Calculated properties

Compound; Space group; System; Theory; Result
Ba3Si4P6; P21/m; -; r²SCAN+rVV10; "density 3.77 g/cm³; energy above competing phases -1 meV/atom; cohesive energy 4.46 eV/atom"
La2GeS; I41/amd; -; DFT-r2SCAN; "density 5.59 g/cm³; energy above competing phases -11 meV/atom; cohesive energy 5.42 eV/atom; states at Fermi level 0.19 per eV per atom"
Be7AgMg8Si16P32; I-4; -; DFT-r2SCAN; "density 2.47 g/cm³; energy above competing phases 61 meV/atom; cohesive energy 3.94 eV/atom"
CeSbS; P4/nmm; -; r²SCAN+rVV10; "density 6.39 g/cm³; energy above competing phases -76 meV/atom; cohesive energy 5.14 eV/atom; states at Fermi level 0.14 per eV per atom"
Hf3LiN4; Pm-3m; -; DFT-r2SCAN; "density 11.26 g/cm³; energy above competing phases 41 meV/atom; cohesive energy 6.76 eV/atom; states at Fermi level 0.11 per eV per atom"
V3Te4Se2; C2/m; -; r²SCAN+rVV10; "density 6.20 g/cm³; energy above competing phases 95 meV/atom; cohesive energy 3.95 eV/atom; states at Fermi level 0.35 per eV per atom"
SnPd6Sc; Fm-3m; -; DFT-r2SCAN; "density 10.51 g/cm³; energy above competing phases 6 meV/atom; cohesive energy 4.67 eV/atom; states at Fermi level 0.32 per eV per atom"
TaMnO4; P-1; -; r²SCAN+U; "density 7.51 g/cm³; energy above competing phases -4 meV/atom"
Mn2USi2; I4/mmm; -; DFT-r2SCAN; "density 8.07 g/cm³; energy above competing phases -73 meV/atom; cohesive energy 4.73 eV/atom; states at Fermi level 0.38 per eV per atom"
Nb2Ti3Fe3Li4O16; P1; -; DFT-r2SCAN; "density 4.37 g/cm³; energy above competing phases 45 meV/atom; cohesive energy 5.90 eV/atom"
RuMn2Ge; I-4m2; -; DFT-r2SCAN; "density 8.64 g/cm³; energy above competing phases -35 meV/atom; cohesive energy 4.45 eV/atom; states at Fermi level 0.39 per eV per atom"
Ti2HfO6; P21/c; no spin; DFT-r2SCAN; "density 5.96 g/cm³; cohesive energy 7.10 eV/atom"
NiFe47Ge16; I4/mmm; -; DFT-r2SCAN; "density 8.12 g/cm³; energy above competing phases 5 meV/atom; cohesive energy 4.54 eV/atom; states at Fermi level 0.37 per eV per atom"
α-TiNBr; -; -; r²SCAN+rVV10; "density 4.30 g/cm³; energy above competing phases -46 meV/atom; cohesive energy 5.36 eV/atom"
Cd8RuGe7P16; I-4; -; r²SCANh; "density 4.69 g/cm³; energy above competing phases 68 meV/atom"
HgAg2GeTeSe3; P1; -; DFT-r2SCAN; "density 6.43 g/cm³; energy above competing phases 19 meV/atom; cohesive energy 2.71 eV/atom"